Calculated properties

Q: What does MEAM (force field) give for rhombohedral AlNiCo2 in R3m?
A: The volume per atom is 12.0 Å3/atom.